Q: What does rev-vdW-DF2//r²SCAN+rVV10 give for the reaction GaCl3* + DME(g) → GaCl3(DME)* (DME = 1,2-dimethoxyethane) at a top Ga atom (originally bonded to 3 O) on bare β-Ga2O3(010) (1.37 nm² cell) (remark: not checked against measurements; a state may be metastable; the surface is metastable, as it has a lower form)?
A: The ΔE_rxn for the ligand-uptake step is -0.84 eV.

Q: What does RPBE on rescaled r²SCAN geometries give for a free-standing [110] nanowire (d = 1.01 nm) of cubic ScAl in Pm-3m (wire stoichiometry Al10Sc10, 20 atoms in the 1D unit cell)?
A: The highest atom-resolved magnetic moment is 0.50 Bohr magnetons, the minimum local magnetic moment (negative if antiparallel to the largest) is -0.01 Bohr magnetons and the summed site magnetic moments Σm_i per 20-atom cell is 2.06 Bohr magnetons.

Task: estimate the optB88-vdW//rev-vdW-DF2 result for bond cleavage in Si3H8* giving SiH3SiH2SiH2* + H* on Si-terminated C54-TiSi2(111) after preadsorption of 15.4 F atoms nm⁻² (in-plane cell area 1.36 nm²) (remark: the same calculation in rev-vdW-DF2 missed its lab check on clean surfaces' barriers; the layer has a lower arrangement that the search missed; the surface itself rearranges; counts from the reactant's rearranged layer; may include a further rebuilding of the surface).
Answer: transition-state energy referenced to the vapour-phase reactant 1.02 eV

Q: What does r²SCAN give for a free-standing 0.62 nm thick (111) film of Cu in Fm-3m (3 atomic layers, with 9 O atoms/nm² adsorbed in an ordered layer on the top face, 300 K, current along [1-21]) (remark: not checked against measurements; magnetic here, unlike the bulk, perhaps spuriously; functionals differ widely on its moments)?
A: The (σ/τ)/(σ/τ)_bulk at equal constant τ is 0.386.

Q: What does HSE06 on r²SCAN geometries give for a Zn atom (bonded to 4 O at 1.90 to 2.06 Å) (the highest in coupling of 3 such) in In-Zn-O in the amorphous phase (In:Zn at. ratio 1:1) (quenched structure 6, no defects) (remark: such values missed their lab check; a learned potential made the glass)?
A: The ⁶⁷Zn NMR quadrupolar coupling parameter C_Q is 30.8 MHz.

Q: What does binary-encounter-Bethe (BEB) theory on G0W0 levels//ωB97X-D3(BJ) give for gaseous LaEt3 (name: triethyllanthanum) (remark: not checked against measurements)?
A: The total electron impact ionisation cross-section at 50 eV is 26.0 Å², the total electron impact ionisation cross-section at 70 eV is 26.7 Å², the total electron impact ionisation cross-section at 100 eV is 25.4 Å², the total electron impact ionisation cross-section at 200 eV is 19.4 Å², the total electron impact ionisation cross-section at 500 eV is 11.1 Å² and the total electron impact ionisation cross-section at 1000 eV is 6.64 Å².

Task: estimate the DD-PBE0 on HSE06 geometries result for Bi on In's site in bixbyite In2O3 in Ia-3 (charge +1, spin 1/2, on the In site with 6 O at a mean 2.19 Å, about C2 symmetry).
Answer: total spin-up minus spin-down population of the Bi atoms 0.19 electrons, total spin-up minus spin-down population of the In atoms 0.01 electrons and total spin-up minus spin-down population of the O atoms 0.80 electrons

Q: What does LAK on r²SCAN geometries give for a Zn atom (bonded to 6 O; 3.53 Å from the defect) at interstitial H (charge -1; as a hydroxyl; nearest metals Ga at 2.2 Å, Zn at 2.3 Å, In at 2.4 Å, In at 3.0 Å and In at 3.0 Å) in amorphous In-Ga-Zn oxide (In:Ga:Zn = 2:1:1) (remark: such values missed their lab check; a learned potential made the glass; it may ionize in a larger cell; metals trap two of the electrons, and in HSE06 such forms are almost never as stable as charge +1)?
A: The ⁶⁷Zn NMR quadrupolar coupling parameter C_Q is 10.5 MHz.